Simulation summary

Y₂BiTe (space group P6₃/mmc, #194), spin-orbit: if heavy; the Boltzmann equation for a metal (r2SCAN, scaled by Ziman's formula, with PBEsol's spin-orbit correction); phonon-limited resistivity at 77 K by Ziman's formula in r2SCAN, with any correction for spin-orbit coupling: 7.06 μΩ cm